{"compound": "amorphous form of InGaZnO4", "system": "O atom (bonded to 1 In, 1 Ga and 2 Zn; 3.28 Å from the defect) at interstitial H (charge -1; as H on metal; nearest metals Zn at 1.7 Å, Zn at 1.8 Å, Ga at 3.0 Å, Ga at 3.0 Å and Zn at 3.2 Å)", "method": "LAK on r2SCAN geometries", "remark": "such values missed their lab check; a learned potential made the glass; usually not the lowest form at this charge; the sign means little, as η is near 1", "quadrupole coupling C_Q of ¹⁷O [MHz]": -2.88}